Calculated properties

Compound & Space group & Theory & Volume per atom [Å³ per atom] \\
\hline
orthorhombic ScTi & Pmma & PET-OMAD-S (machine-learned potential) & 20 \\
NaAlSbH & R3m & r²SCAN & 24 \\